{"formula": "W(110)/wz-ZnO(0001)/W(110) heterostructure under short-circuit conditions", "case": "8 cation planes thick, bcc W strained to fit the film, single domain, at the interface that the polarization points toward", "xc": "r2SCAN+rVV10", "remark": "not checked against measurements; an interface reacted; the film reconstructed here", "surface density of contacts between the film's O and the electrode's W [per nm²]": 13.3, "shortest O(film)–W(electrode) distance [Å]": 2.03, "average O(film)–W(electrode) bond length [Å]": 2.12, "surface density of contacts between the film's Zn and the electrode's W [per nm²]": 31.0, "shortest Zn(film)–W(electrode) distance [Å]": 2.66, "average Zn(film)–W(electrode) bond length [Å]": 2.89}
{"formula": "interstitial H near the interface of amorphous La2O3 on amorphous HfO2", "case": "3.8 Å into the amorphous HfO2 from interface 1, bonded to 1 O at charge +1, bonded to 2 Hf + 2 La at charge -1", "xc": "DFT-HSE06", "remark": "one site in one model; one charge is only metastable; its depth differs with its charge; this method missed its lab check", "(+1/0) charge transition level above the VBM of amorphous La2O3 [eV]": 4.96, "separation between the amorphous La2O3 conduction-band edge and the +1/0 trap level, EC − Et [eV]": -0.24, "(+1/0) charge transition level above the VBM of amorphous HfO2 [eV]": 5.64, "separation between the amorphous HfO2 conduction-band edge and the +1/0 trap level, EC − Et [eV]": -0.08}
{"formula": "α-Al2O3 (0001) (hydroxylated, bridging OH: 15.3 nm⁻²)", "case": "C atom (in a molecule with no bond to the surface; bonded to H and 2 C) of intact adsorbed 2,2,6,6-tetramethyl-3,5-heptanedione (enol), areal coverage of 0.73 per square nanometer", "xc": "r2SCAN ΔSCF on r2SCAN+rVV10 geometries", "remark": "not checked against measurements", "core-level C 1s binding-energy shift (relative to C bonded to H and 2 C in gaseous Hthd) [eV]": -0.33, "initial-state part of the C 1s shift (relative to C bonded to H and 2 C in gaseous Hthd) [eV]": 0.38, "final-state (screening) part of the C 1s shift (relative to C bonded to H and 2 C in gaseous Hthd) [eV]": -0.71}
{"formula": "rutile-type SnO2(110) fluorinated to 4.7 terminal F and 4.7 bridging F per square nanometer", "case": "etch step *SnF + *O + HF(g) + H2O(g) → *SnF-F + *O-H + H2O(g), where F is shared with Sn and Sn (HF splitting its H-F bond over SnF and O, with H2O as the proton's relay), lateral cell area of 1.29 nm²", "xc": "r2SCAN+rVV10", "remark": "sensitive to the slab's thickness; the saddle covers only a later part of the step", "transition-state Bader charge of the reacting Sn atom [e]": 2.66, "transition-state Bader charge of the reacting F atom [e]": -0.71}